Simulation summary

With r2SCAN, we obtain for the Be_Zr defect in Zr33.33O66.67 glass (at.%) (avg. over sites) (remark: the same calculation in HSE06 failed its lab check; a learned potential made the glass) a (1-/0) acceptor level above the valence band of 1.19 eV, a (2-/1-) double acceptor level above the valence band of 0.36 eV and a (2-/0) transition level above the valence band of 0.77 eV.